Calculated properties

Within rVV10, Hf2ZrS3Se3 (space group P31m) (remark: without LO-TO splitting) is found to have a highest zone-center phonon of 291 cm-1. Neutral Si on the Fe site in Co3 Fe1 Si4 (space group R3, #146) (32-atom cell) was studied in DFT (PBEsol), where its density of states within about 0.4 eV of the Fermi level equals 0.370 states/eV per atom, its net spin moment of the cell equals 0.000 μB and its largest spin moment on one atom equals 0.000 μB.